OH-terminated α-cristobalite SiO2(101) with 4.9 OH nm⁻² as single silanols, reaction O-SiH3* + MeOH → O-SiH2(OMe)* + H2 (co-reactant's ligand exchange; following O-H* + SiH3(NiPr2) → O-SiH3* + HNiPr2; the grafted Si is bonded to one O of the surface), 1.63 nm² cell
functional: HSE06-D3(BJ)//r²SCAN+rVV10
remark: not checked against measurements
reactant E_ad (negative for exothermic adsorption): -0.75 eV
E_rxn (non-interacting reactants to non-interacting products): -1.17 eV
energy of reaction with all products still adsorbed, relative to the isolated reactants: -1.25 eV
volatile by-product desorption energy: 0.08 eV